- tetragonal ordered Sn0.25Si0.75O2 (space group P-4), in the GeSi3O8 lattice: mBJ calculated direct gap E_g,dir 6.292 eV
- trigonal MoS3SeSn (space group P3m1): r2SCAN+rVV10 average DOS within approximately ±0.2 eV of the Fermi level 0.259 states/eV per atom
- MoSe2, free-standing 2D crystal, ε_biax = +1% in plane: HSE06@PBE calculated direct gap E_g,dir 1.958 eV
- InAl5N2As4 (space group Pmm2): SevenNet-l3i5 (machine-learned potential) (remark: doubtful: it relaxed to a cell whose proportions differ from the given one's by over 8%) bulk modulus B 83 GPa